Crystal & Space group & Case & Method & Remark & C$_{Q}$(⁴⁷Ti) [MHz] \\
\hline
rutile titanium dioxide & P4$_{2}$/mnm, tetragonal & substitutional Ni on the Ti site, charge -2, spin 1, about D2h symmetry, nucleus: Ti with 6 O at 1.87 to 2.01 Å, 2.9 Å from the atom with the most spin, mean of 2 alike & DD-PBE0 on HSE06 geometries & not checked against measurements & 20.4 \\